Computed values

(31-44) twinning boundary in Re (hcp) / r²SCAN / nearest-neighbour Re–Re spacing (minimum): 2.53 Å